With DFT (r2SCAN), we obtain for HfCoZn3 (P21/m) a hafnium 5d density of states at the Fermi energy per eV per hafnium atom of 0.49, a cobalt 3d density of states at the Fermi energy per eV per cobalt atom of 0.51 and a zinc 3d density of states at the Fermi energy per eV per zinc atom of 0.007.
With DFT (r2SCAN), we obtain for Sr3LaAl8 (P3m1) a lanthanum 5d density of states at the Fermi energy per eV per lanthanum atom of 0.82, a lanthanum 4f density of states at the Fermi energy per eV per lanthanum atom of 0.093, a strontium 4d density of states at the Fermi energy per eV per strontium atom of 0.48 and an aluminum 3p density of states at the Fermi energy per eV per aluminum atom of 0.34.
With DFT (r2SCAN), we obtain for CaRh6SiAs3 (P-6m2) a calcium 3d density of states at the Fermi energy per eV per calcium atom of 0.16, a rhodium 4d density of states at the Fermi energy per eV per rhodium atom of 0.56, a silicon 3p density of states at the Fermi energy per eV per silicon atom of 0.13, an arsenic 4s density of states at the Fermi energy per eV per arsenic atom of 0.034 and an arsenic 4p density of states at the Fermi energy per eV per arsenic atom of 0.26.
With DFT (r2SCAN), we obtain for CrRh2Cu (P4/mmm) a chromium 3d density of states at the Fermi energy per eV per chromium atom of 0.63, a rhodium 4d density of states at the Fermi energy per eV per rhodium atom of 0.88 and a copper 3d density of states at the Fermi energy per eV per copper atom of 0.29.
With r2SCAN+rVV10, we obtain for SrCa2YbSb2O (I4mm) an oxygen 2p density of states at the Fermi energy per eV per oxygen atom of 0.001.
Calculations on Y8As4PS3 (R-3m) with DFT (r2SCAN) yield an yttrium 4d density of states at the Fermi energy per eV per yttrium atom of 0.46, an arsenic 4s density of states at the Fermi energy per eV per arsenic atom of 0.003, an arsenic 4p density of states at the Fermi energy per eV per arsenic atom of 0.083, a phosphorus 3p density of states at the Fermi energy per eV per phosphorus atom of 0.073 and a sulfur 3p density of states at the Fermi energy per eV per sulfur atom of 0.061.
With DFT (r2SCAN), we obtain for Dy3NiSi2 (Pnma) a dysprosium 5d density of states at the Fermi energy per eV per dysprosium atom of 0.51, a nickel 3d density of states at the Fermi energy per eV per nickel atom of 0.28 and a silicon 3p density of states at the Fermi energy per eV per silicon atom of 0.18.
With DFT (r2SCAN), we obtain for Mg6ScS8 (Fm-3m) a scandium 3d density of states at the Fermi energy per eV per scandium atom of 0.036 and a sulfur 3p density of states at the Fermi energy per eV per sulfur atom of 0.79.
With DFT (r2SCAN), we obtain for Sc2GaAl (P4/mmm) a scandium 3d density of states at the Fermi energy per eV per scandium atom of 0.56, a gallium 4s density of states at the Fermi energy per eV per gallium atom of 0.041, a gallium 4p density of states at the Fermi energy per eV per gallium atom of 0.13 and an aluminum 3p density of states at the Fermi energy per eV per aluminum atom of 0.11.
Calculations on Cr2Co3Ir3 (P-6m2) with DFT (r2SCAN) yield a chromium 3d density of states at the Fermi energy per eV per chromium atom of 0.60, a cobalt 3d density of states at the Fermi energy per eV per cobalt atom of 0.79 and an iridium 5d density of states at the Fermi energy per eV per iridium atom of 0.40.
Calculations on CaNi2Cu4 (I4/mmm) with DFT (r2SCAN) yield a calcium 3d density of states at the Fermi energy per eV per calcium atom of 0.30, a nickel 3d density of states at the Fermi energy per eV per nickel atom of 0.92 and a copper 3d density of states at the Fermi energy per eV per copper atom of 0.11.
With DFT (r2SCAN), we obtain for FePd7Cu4 (P-3m1) an iron 3d density of states at the Fermi energy per eV per iron atom of 0.89, a palladium 4d density of states at the Fermi energy per eV per palladium atom of 0.37 and a copper 3d density of states at the Fermi energy per eV per copper atom of 0.14.
Calculations on Ti3Ni5 (P4/mmm) with DFT (r2SCAN) yield a titanium 3d density of states at the Fermi energy per eV per titanium atom of 0.58 and a nickel 3d density of states at the Fermi energy per eV per nickel atom of 0.34.
Calculations on La4Bi2SbSe (P2/m) with r2SCAN+rVV10 yield a selenium 4p density of states at the Fermi energy per eV per selenium atom of 0.038.
Calculations on Pt2Ge (P4/nmm) with DFT (r2SCAN) yield a platinum 5d density of states at the Fermi energy per eV per platinum atom of 0.13, a germanium 4s density of states at the Fermi energy per eV per germanium atom of 0.047 and a germanium 4p density of states at the Fermi energy per eV per germanium atom of 0.096.
Calculations on YMg3Pd2 (P6/mmm) with DFT (r2SCAN) yield an yttrium 4d density of states at the Fermi energy per eV per yttrium atom of 1.26 and a palladium 4d density of states at the Fermi energy per eV per palladium atom of 0.11.
With DFT (r2SCAN), we obtain for Cr2RhTe4 (Fdd2) a chromium 3d density of states at the Fermi energy per eV per chromium atom of 0.48, a rhodium 4d density of states at the Fermi energy per eV per rhodium atom of 0.25, a tellurium 5s density of states at the Fermi energy per eV per tellurium atom of 0.039 and a tellurium 5p density of states at the Fermi energy per eV per tellurium atom of 0.24.
Calculations on Ba2CaIr3O12 (C2/m) with DFT (r2SCAN) yield a barium 5d density of states at the Fermi energy per eV per barium atom of 0.038, a calcium 3d density of states at the Fermi energy per eV per calcium atom of 0.025, an iridium 5d density of states at the Fermi energy per eV per iridium atom of 0.54 and an oxygen 2p density of states at the Fermi energy per eV per oxygen atom of 0.17.
Calculations on Mg3AgZn (Pmmn) with DFT (r2SCAN) yield a silver 4d density of states at the Fermi energy per eV per silver atom of 0.027 and a zinc 3d density of states at the Fermi energy per eV per zinc atom of 0.005.
With DFT (r2SCAN), we obtain for Ti2ZnGe3 (Amm2) a titanium 3d density of states at the Fermi energy per eV per titanium atom of 1.04, a zinc 3d density of states at the Fermi energy per eV per zinc atom of 0.019, a germanium 4s density of states at the Fermi energy per eV per germanium atom of 0.019 and a germanium 4p density of states at the Fermi energy per eV per germanium atom of 0.16.
With DFT (r2SCAN), we obtain for ZrIrAl (Amm2) a zirconium 4d density of states at the Fermi energy per eV per zirconium atom of 0.97, an iridium 5d density of states at the Fermi energy per eV per iridium atom of 0.44 and an aluminum 3p density of states at the Fermi energy per eV per aluminum atom of 0.25.
With r2SCAN+U, we obtain for Ca2FeO4 (I4/mmm) a calcium 3d density of states at the Fermi energy per eV per calcium atom of 0.008, an iron 3d density of states at the Fermi energy per eV per iron atom of 0.15 and an oxygen 2p density of states at the Fermi energy per eV per oxygen atom of 0.10.
Calculations on La5Bi2Sb2 (Cmce) with r2SCAN+rVV10 yield a lanthanum 5d density of states at the Fermi energy per eV per lanthanum atom of 1.29, a lanthanum 4f density of states at the Fermi energy per eV per lanthanum atom of 0.10, a bismuth 6s density of states at the Fermi energy per eV per bismuth atom of 0.008, a bismuth 6p density of states at the Fermi energy per eV per bismuth atom of 0.11, an antimony 5s density of states at the Fermi energy per eV per antimony atom of 0.010 and an antimony 5p density of states at the Fermi energy per eV per antimony atom of 0.12.
With DFT (r2SCAN), we obtain for Ag4Al5 (Cm) a silver 4d density of states at the Fermi energy per eV per silver atom of 0.061 and an aluminum 3p density of states at the Fermi energy per eV per aluminum atom of 0.26.